mixed OH- and H-terminated Ge(100)-(2×1), one of each on every dimer, OH all on one side of the dimer row, reaction O-H* + SiH2Cl2 → O-SiH2Cl* + HCl (first ligand exchange), periodic surface cell, 1.28 nm² by r2SCAN+rVV10 => length of the newly formed Si-O bond in the product 1.61 Å